| Crystal | System | Theory | Remark | Activation energy of the forward reaction [eV] |
|---|---|---|---|---|
| regular Si-Si bond near the SiO2/Si0.5Ge0.5(001) interface with Si0.5Ge0.5 strained to Si | 1.6 Å into the Si0.5Ge0.5 from interface 1, total charge 0, reaction: Si-Si + HF → Si-F + H-Si | r2SCAN+rVV10 | one path at one site in one model; not checked against measurements | 1.88 |